Calculated properties

Calculations on the reaction La(CH3COO)* + 2 Cl* → La vacancy + LaCl2(CH3COO)(g) at a top La atom (originally bonded to 8 Cl) on (10-10) surface of LaCl3 (1.96 nm² surface cell) with rev-vdW-DF2//r2SCAN+rVV10 (remark: not checked against measurements) yield an energy cost of releasing the etch product from the surface into the gas phase of 4.58 eV.